DFT results

GW (G0W0 from LDA) predicts that InScN2 in P3m1 has a calculated E_gap of 2.31 eV. r2SCAN meta-GGA predicts that SiGe5N8 in Pm (+0.75% biaxial strain in the (001) plane) has a strain-induced change in total energy of 1.461 meV/atom and an average in-plane stress (tensile positive) of 2.788 GPa. DFT (PBE) predicts that trigonal cadmium zinc selenide CdZnSe2 in P3m1 has a lowest zone-centre optic mode frequency (negative when imaginary) of 41.46 cm-1. PBEsol+U gives HfTiS4 in P21/m an effective mass of electrons of 0.43 m_e. DFT-LDA gives cubic Ta-Mn-Ru-Al compound TaMnRuAl in F-43m a magnetic moment per atom of 0.20 μB per atom. r2SCAN meta-GGA gives GeSi3C4 in Cm (+1.5% shear strain between [001] and [010]) a calculated lowest direct band-gap energy E_dir of 3.128 eV. rigid-ion Morse (force field) gives monoclinic Ti2ZrGeO8 in Cm (sheared by +3% between the [100] and [010] axes) a strain-induced change in total energy of 1.736 meV/atom and a shear stress of 1.559 GPa. PBE+D3 predicts that cubic lanthanum lead nitride La3PbN in Pm-3m (under 1 GPa) has a lowest zone-centre optic mode frequency (negative when imaginary) of 77.13 cm-1. optB88-vdW predicts that orthorhombic TiSi (titanium monosilicide) in Cmmm (+4.5% (001) biaxial strain) has a lowest zone-centre optic mode frequency (negative when imaginary) of 106.6 cm-1. DFT (PBE) predicts that hexagonal yttrium nickel aluminum sulfide Y3NiAlS7 in P6_3 (-1% (0001) biaxial strain) (remark: not the ground state) has a cell volume per atom of 20.0 Å^3/atom. AM05 predicts that rhombohedral Ni3TeO6 (nickel orthotellurate) in R3 (remark: not the ground state) has a magnetic moment per atom of 0.60 μB per atom. PET-OMat-S (machine-learned potential) predicts that orthorhombic iridium molybdenum oxide IrMoO5 in Amm2 has a Voigt–Reuss–Hill shear modulus of 80.05 GPa and an isotropic Young's modulus in the Voigt–Reuss–Hill (VRH) scheme of 209.2 GPa. MACE-MPA-0 (machine-learned potential) gives monoclinic Zn3As2O8 in C2/c an incompressibility of 35 GPa. MACE-MPA-0+D3(BJ) (machine-learned potential) predicts that trigonal indium gallium selenide In3GaSe4 in P3m1 (+2% (10-10) biaxial strain) has a strain-induced change in total energy of 3.673 meV/atom and an average in-plane stress (tensile positive) of 0.968 GPa. PBE+U gives tetragonal lithium chromium iridium oxide LiCrIrO4 in P4_322 a cell length a of 6.014 Å and a c lattice constant of 8.310 Å. GFN1-xTB (tight binding) predicts that orthorhombic zirconium titanium oxide ZrTi3O8 in C222 (-2.4% (100) biaxial strain) (remark: doubtful) has an effective mass of electrons of 1.19 m_e.